## aqueous-phase [Ru(C2H3N3)(H2O)5]3+, octahedral, doublet, ligand bound by 1 ring N, protonated at ring N; ligand, in any protonation state: 1,2,4-triazole
B3LYP-D4/C-PCM with no outer waters results
bond distance d(O–H) for the H with the most positive atomic charge: 0.975 Å
zero-point energy correction: 504.7 kJ mol⁻¹
CN of Ru: 6